amorphous In-Zn-O with In:Zn = 2:1, 12 O atoms (those within 4 Å of the defect) at an O vacancy holding one H (charge +1; as H on metal; the missing O was bonded to 3 In; nearest metals In at 1.7 Å, In at 2.0 Å, In at 3.3 Å, Zn at 3.5 Å and In at 3.6 Å)
functional: r2SCAN
remark: not checked against measurements; a learned potential made the glass; includes a lasting rearrangement of the glass; without the cell's charged background, about 0.2 eV higher per unit of positive charge
site-averaged initial-state O 1s CLBE shift relative to the same sites without the defect: -0.17 eV

amorphous In-Zn-O with In:Zn = 1:5, 13 non-hydroxyl O atoms (those within 4 Å of the defect) at interstitial H (charge -1; as a hydroxyl; nearest metals Zn at 2.4 Å, Zn at 2.6 Å, Zn at 2.7 Å, Zn at 2.9 Å and Zn at 3.0 Å)
functional: r2SCAN
remark: not checked against measurements; a learned potential made the glass; it may ionize in a larger cell; metals trap two of the electrons, and in HSE06 such forms are almost never as stable as charge +1; without the cell's charged background, about 0.2 eV higher per unit of positive charge
site-averaged initial-state O 1s CLBE shift relative to the same sites without the defect: -0.05 eV